First-principles data

According to r²SCAN+rVV10, a short-circuited Ru(0001)/wurtzite Al₀.₆₇Sc₀.₃₃N(0001)/Ru(0001) capacitor (8 cation planes thick, ordered alloy with zigzag chains of the rarer cation, hcp Ru strained to fit the film, abrupt single-domain model, with 2/3 N added for each outermost cation at its top interface, polarized away from the top interface, at the interface that the polarization points toward) (remark: not checked against measurements) has an areal density of contacts from the film's Al to the electrode's Ru of 15.7 per nm², a shortest length of contacts from the film's Al to the electrode's Ru of 2.60 Å, a mean length of contacts from the film's Al to the electrode's Ru of 2.85 Å, an areal density of contacts from the film's Sc to the electrode's Ru of 14.5 per nm², a shortest length of contacts from the film's Sc to the electrode's Ru of 2.79 Å and a mean length of contacts from the film's Sc to the electrode's Ru of 3.24 Å. According to HSE06, a Ga atom (bonded to 1 F at 2.02 Å and 3 As at 2.43 to 2.50 Å; bonded to the added F; 1.4 Å into the In0.5Ga0.5As from the interface) at a Ga dangling bond (backed by three As) with added F (charge 0; 0.6 Å into the In0.5Ga0.5As from the interface) in a stack of In₀.₅Ga₀.₅As(110) with an overlayer of Al₂O₃ (remark: one small model of the interface; the alloy is an ordered stand-in) has an intrinsic-atomic-orbital (IAO) charge of Ga (ground state) of 0.35 e. According to HSE06 ΔSCF on r²SCAN+rVV10 geometries, a Hf atom (in C6H18HfN3; bonded to 2 N and 2 H, and to 2 Ge of the surface) of the adsorbed product of the step Hf(NMe2)3* → Hf(NMe2)2* + NMe2* (earlier: Hf(NMe2)4 dissociates at its bond to NMe2) on adsorbate-free Ge(100) with buckled Ge-Ge dimers in a p(2×2) arrangement (at a coverage of 0.78/nm²) (remark: its lab check passed, but had no case like this; its calibration, in a metal, may not carry over; the product may have lower forms; less sure, as electrons probably drifted into a level that the hole pulls down; less sure for a transition metal in a compound) has a core-level Hf 4f7/2 binding energy (from the vacuum level of the adsorbate-free surface, calibrated to one measured line) of 20.85 eV. According to r²SCAN, the 11 O atoms (those within 4 Å of the defect) at an O vacancy (charge +2; the missing O was bonded to 3 In; nearest metals In at 1.9 Å, In at 2.0 Å, In at 2.2 Å, In at 3.7 Å and In at 3.9 Å) in amorphous In-Zn oxide (In:Zn = 5:1) (remark: not checked against measurements; a learned potential made the glass; without the cell's charged background, about 0.2 eV higher per unit of positive charge) has a mean initial-state O 1s binding-energy shift (relative to the same atoms without the defect) of 0.10 eV. At the HSE06 level, a complex of P incorporated on the Si sublattice and Sn incorporated on the Si sublattice in alpha-quartz silicon dioxide (ground-state configuration in each charge state) (remark: the supercell may bias an open shell's anisotropy; not checked against measurements) shows a change in formation energy at a hydrostatic volume change of -1.5% (charge 0) of 50 meV, a change in formation energy at a hydrostatic volume change of +1.5% (charge 0) of -45 meV, a change in formation energy at -2% biaxial strain in the (001) plane (charge 0) of 64 meV, a change in formation energy at +2% biaxial strain in the (001) plane (charge 0) of -52 meV, a change in formation energy at -1% strain under uniaxial stress along [100] in the most favourable orientation (charge 0) of -20 meV and a change in formation energy at +1% strain under uniaxial stress along [100] in the most favourable orientation (charge 0) of -36 meV. According to HSE06 (partly with r²SCAN force constants) + T-matrix and Boltzmann transport, Na incorporated on the C sublattice in 4H-carborundum (4H, hexagonal C site, q=+2, 1 unpaired e⁻, Na in a vacancy–interstitial-like position, 1·10²⁰ defects per cm³, free-carrier scattering neglected, orientation average) (remark: the same calculation in r2SCAN missed its lab check on dopants that give free carriers; the defect's scattering is probably a little low; leaves out scattering by the defect's spin or reorientation; may not be converged in the phonon mesh; from a small supercell, whose images affect the defect strongly; rough, as a distortion around the defect is nearly unstable) has a lattice thermal conductivity at 200 K of 201 W/(m K), a lattice thermal conductivity at 400 K of 113 W/(m K) and a lattice thermal conductivity at 600 K of 84.3 W/(m K). According to HSE06 ΔSCF, an O atom (bonded to 3 Al at 1.79 to 1.86 Å; 2.5 Å from the defect's centre; 4.6 Å into the amorphous Al2O3 from the interface) at an O vacancy (charge 0; 3.3 Å into the amorphous Al2O3 from the interface) in a stack of a-Al₂O₃ on a-In₃GaZn₂O₈ (remark: atoms' shifts narrowly missed their lab check; one small model of the interface) has a core-level O 1s binding-energy shift (relative to the same atom without the defect) of -0.26 eV. According to r²SCAN+rVV10, a free-standing (001) slab of monoclinic (P21/c) Hf₀.₅Zr₀.₅O₂ with 6 cation layers (Hf/Zr alternating planes, 2×1 cell, bare surfaces, 1 Mg_Hf and 1 V_O per 53 Å² cell, dopants in the central layers) (remark: not checked against measurements) has a solution energy (taking up rock-salt MgO and giving off monoclinic HfO2) of 1.413 eV per Mg. At the LDA on r²SCAN+rVV10 geometries level, a shorted capacitor of polar (Pca21) ZrO2 (001) between Mo(110) electrodes (8 cation planes thick, bcc Mo strained to fit the film, abrupt single-domain model, polarization counted from cubic fluorite, with 1 O removed for each outermost cation at its top interface, polarized toward the top interface) (remark: the same calculation in HSE06 missed its lab check; a band edge may be pinned at the Fermi level) shows an electron barrier (interface that the polarization points away from) of 1.04 eV, an electron barrier (interface that the polarization points toward) of 0.33 eV, a hole barrier (interface that the polarization points away from) of 2.77 eV and a hole barrier (interface that the polarization points toward) of 3.48 eV. At the r²SCAN level, an O atom (bonded to 1 In, 2 Ga and 1 Zn; 3.72 Å from the defect) at interstitial H (charge -1; as a hydroxyl; nearest metals Zn at 2.5 Å, Ga at 2.5 Å, Zn at 2.5 Å, Ga at 2.7 Å and Zn at 3.0 Å) in amorphous mixed oxide of indium, gallium and zinc in the atomic proportions 1:3:6 (remark: such values missed their lab check; a learned potential made the glass; metals trap two of the electrons, and in HSE06 such forms are almost never as stable as charge +1; includes a lasting rearrangement of the glass; the sign means little, as η is near 1) shows a quadrupole coupling C_Q of ¹⁷O of 3.56 MHz and a field-gradient asymmetry η of 0.94. At the B3LYP-D4/C-PCM with 12 explicit outer waters level, the dication [Mn(C₂H₃N₃)₂(H₂O)₄]²⁺ in water (octahedral, sextet, ligand bound by 2 ring N, protonated at ring N ×2; ligand, in any protonation state: 1,2,4-triazole) shows a mean bond length from Mn to the ligand's ring N of 2.233 Å, a mean bond length from Mn to water of 2.247 Å, a number of hydrogen bonds donated to the outer waters of 9 and a number of hydrogen bonds accepted from the outer waters of 4. At the HSE06 ΔSCF on r²SCAN+rVV10 geometries level, a C atom (bonded to 2 H, C and Al, and to Ti of the surface) of intact adsorbed AlEt3 on clean anatase TiO₂(101) surface (at a coverage of 0.86/nm²) (remark: not checked against measurements; at best metastable, as a reacted form is lower) shows a core-level C 1s binding-energy shift (relative to C bonded to 2 H, C and Al in gaseous AlEt3) of -0.57 eV. At the r²SCAN on r²SCAN+rVV10 geometries level, a surface Hf atom (bonded to 6 O, and to C of the adsorbate; 1.4 Å below the adsorbate-free surface's top heavy atom) beside intact adsorbed Pt(MeCp)Me3 on bare, unpassivated (-111) surface of the monoclinic polymorph of HfO₂ (at a coverage of 0.76/nm²) shows a Bader charge of Hf (ground state) of 2.62 e and a Bader charge of Hf (with the core hole, counting its charge) of 2.73 e. At the DD-r²SCAN level, a complex of Sn incorporated on the Ga sublattice and the H interstitial in α-gallium(III) nitride (N↑ − N↓ equivalent to 0 μB at q = +2 and 1 μB at q = +1, higher-lying local minimum at q = +2) (remark: one charge is never the lowest (negative U); the pair isn't bound at some charges) shows a transition level above valence band (+2/+1) of 2.55 eV and a transition level below conduction band (+2/+1) of 1.15 eV. At the r²SCAN+rVV10 level, the monoclinic P21/c phase of ZrO₂ with 3.12 cat.% Mg, a compensating O-vacancy site fraction of 1.56% and an uncompensated one of 3.12% (fully relaxed, single Zr₃₁MgO₆₁ SQS) shows a monoclinic angle of 99.2 degrees and a volume per cation site of 34.98 Å³. According to harmonic transition-state theory on rev-vdW-DF2, the reaction AlCl3* → AlCl2* + Cl* on Al-terminated γ-TiAl(110) precovered with 4.4 N(CH3)2 per nm² (1.37 nm² cell) (remark: this method missed its lab check on clean surfaces' barriers; the saddle has no imaginary mode on a rigid slab; the layer rearranges into a higher form than its reference, and a lower one may exist; any barrier to entering the layer is left out; may be too fast, as any rise to the separated fragments isn't counted) has a log10 of the reaction probability per collision from the gas (300 °C, if the layer doesn't block it) of -0.4.